Simulation summary

InAs(110) (clean surface), In atom (in C2H6In; bonded to 2 C, and to As of the surface) of the adsorbed product of the step InMe3 → InMe2* + Me*, surface coverage 0.64 nm⁻²; r²SCAN+rVV10 (remark: the product may have lower forms); bond length In-C 2.17 Å; bond length In-As (to the surface) 2.61 Å; height above the adsorbate-free surface's top heavy atom 1.2 Å